{"compound": "WNbO₄", "system": "2D form", "method": "PBEsol", "work function [eV]": 7.21}
{"compound": "GeAs₂S₂Te₂", "system": "2D form", "method": "PBE", "remark": "doubtful", "work function [eV]": 4.40}